Simulation summary

| compound | system | method | remark | energy to press the molecule through the layer, relative to the gas [eV] |
|---|---|---|---|---|
| N₂O adsorbed on Ir(111) already carrying 7.8 Cl adatoms per square nanometre | 1.03 nm² cell | RPBE//rev-vdW-DF2 | the search may have missed a lower arrangement of the layer; a rough estimate, and no saddle | 0.69 |
| TiBr₄ on the Si-terminated TiSi₂(111) slab (Strukturbericht C54, initial H adatom density 17.6 per nm²) | 1.36 nm² cell | optB88-vdW//rev-vdW-DF2 | the layer has a lower arrangement that the search missed; the search may have missed a lower arrangement of the layer; may include a further rebuilding of the surface; a rough estimate, and no saddle; the path's top lies elsewhere | 0.17 |
| Al(CH₃)₃ on the (211) surface of rhodium precovered with 7.5 CH₃ species per nm² | 1.07 nm² cell | r²SCAN+rVV10//rev-vdW-DF2 | the slab's lower magnetic state isn't used; a rough estimate, and no saddle | 0.24 |
| SiH₃CH₃ on Ni-terminated δ-Ni₂Si(100) (b < a < c setting) with 7.6 CH₃ nm⁻² preadsorbed | 1.05 nm² cell | RPBE//rev-vdW-DF2 | a rough estimate, and no saddle | 2.00 |